When the (0001) surface of LiPt<sub>2</sub> (#194) is calculated with PBE, the work function is 5.75 eV.
When the (0001) surface of hcp Ag is calculated with r²SCAN, the work function is 4.37 eV. As measured, Ag (phase not stated) has a work function of 4.3 eV (average of many determinations).
We ran r2SCAN+rVV10 on the (100) surface of half-Heusler ZrNiSn (F-43m) (no spin) and found that its work function is 3.85 eV.
When the (001) surface of Ba<sub>2</sub>ScAgSi<sub>2</sub> (#115) is calculated with r2SCAN+rVV10, the work function is 1.88 eV.
We ran r2SCAN+rVV10 on the (11-22) surface of BaAlSi (#187) and found that its work function is 3.15 eV.
When the (111) surface of La3Sc (Pm-3m) is calculated with PBE, the work function is 3.15 eV.
We ran PBE on the (211) surface of Zr<sub>2</sub>Ir (#140) and found that its work function is 3.96 eV.
When the (10-14) surface of CaPtAl<sub>4</sub>Si<sub>2</sub> (#166) is calculated with r²SCAN, the work function is 4.07 eV.
When the (110) surface of MoAl<sub>12</sub> (#204) is calculated with r²SCAN, the work function is 4.02 eV.
We ran r2SCAN+rVV10 on the (010) surface of HfBeBi (#63) and found that its work function is 4.23 eV.
We ran r²SCAN on the (110) surface of Heusler Rh2ZrSn (Fm-3m) and found that its work function is 4.04 eV.
We ran r²SCAN on the (20-3) surface of Ba5Pd3H2 (C2/m) and found that its work function is 2.16 eV.
When the (13-1) surface of Mo<sub>2</sub>N<sub>3</sub> (#12) is calculated with r²SCAN, the work function is 4.40 eV.
When the (110) surface of BaCu2 (Fd-3m) is calculated with PBE, the work function is 2.22 eV.
We ran r²SCAN on the (100) surface of ZnGa<sub>8</sub>As<sub>9</sub> (#119) and found that its work function is 5.53 eV.
We ran PBE on the (001) surface of ThNi<sub>2</sub> (#139) (no spin) and found that its work function is 2.84 eV.